NbFe2Ni in P4/mmm
functional: r2SCAN meta-GGA
resistivity times mean free path along worst axis: 13.5 ×10⁻¹⁶ Ω m²
spin polarisation of current: -48 %

BaCoAl4Si2 in P4/mmm
functional: r2SCAN meta-GGA
formation energy: -0.34 eV/atom

BaWN3 in No. 1
functional: r2SCAN shifted to the HSE06 gap
calculated onset above band gap: 0.41 eV
onset of direct absorption at 10 per μm: 2.36 eV
direct absorption at 589 nm: 0.00 per μm
efficiency of an ideal solar cell 0.5 μm thick by direct absorption: 14.6 %

SrZn5 in No. 62
functional: r2SCAN meta-GGA
permittivity at 633 nm (ε1): -2.1
permittivity at 633 nm (ε2): 29

ZnSeO4 (zinc selenate) in No. 82
functional: r2SCAN meta-GGA
formation energy: -1.01 eV/atom
measured: ZnSeO4 (phase not stated): formation enthalpy -674 kJ/mol

MoPd12Au3 in P4/mmm
functional: r2SCAN meta-GGA
mean Bader charge (Mo): 1.11 e
mean Bader charge (Pd): -0.05 e
mean Bader charge (Au): -0.18 e

La3Co2O9 in No. 9
functional: r2SCAN+U
electron density of states mass: 22 m_e
effective density of conduction states at 300 K: 2.6e+21 per cm³
distance to the next conduction band of its spin: 0.00 eV
hole mass: 23 m_e
hole density of states mass: 11 m_e
effective density of valence states at 300 K: 9.1e+20 per cm³

Y2ScGa in No. 123
functional: r2SCAN meta-GGA
field gradient Vzz (Y): -0.35 ×10²¹ V/m²
field gradient's asymmetry (Y): 0.00
field gradient Vzz (Sc): 0.57 ×10²¹ V/m²
field gradient's asymmetry (Sc): 0.00
quadrupole coupling size (Sc): 3.05 MHz
highest NQR line (Sc): 0.654 MHz

Ba3Zn2As2P2 in No. 12
functional: r2SCAN+rVV10
formation energy: -1.03 eV/atom

Y3Cu2Ga in P-3m1
functional: r2SCAN meta-GGA
interband ε2 (0.5 eV): 82
interband ε2 (0.75 eV): 38
interband ε2 (1 eV): 20
interband ε2 (1.25 eV): 16
interband ε2 (1.5 eV): 15
interband ε2 (2 eV): 13

La6YMg5 in No. 65
functional: r2SCAN meta-GGA
mean Bader charge (La): 0.54 e
mean Bader charge (Y): -0.39 e
mean Bader charge (Mg): -0.58 e

Li4DyEr3S8 in No. 166
functional: r2SCAN meta-GGA
electron density of states mass: 1.1 m_e
effective density of conduction states at 300 K: 2.8e+19 per cm³
distance to the next conduction band: 0.00 eV
hole mass: 0.96 m_e
hole density of states mass: 2.8 m_e
effective density of valence states at 300 K: 1.2e+20 per cm³

BaBiO3 (barium bismuthate) in No. 148
functional: r2SCAN meta-GGA
electrons per atom (filled shells, Ba 5p): 5.9
band centre from the Fermi level (filled shells, Ba 5p): -12.25 eV
electrons per atom (filled shells, Bi 6s): 1.5
band centre from the Fermi level (filled shells, Bi 6s): -9.29 eV
electrons per atom (filled shells, Bi 6p): 1.2
band centre from the Fermi level (filled shells, Bi 6p): -4.79 eV

NpH4I5 in No. 1
functional: r2SCAN+rVV10
mean electron effective mass: 4.10 m_e

TiCo2Ni in No. 123
functional: r2SCAN meta-GGA
site moments (Ti): -0.51 μB
site moments (Co): 1.36 μB

TaRh3 in No. 166
functional: r2SCAN meta-GGA
formation energy: -0.63 eV/atom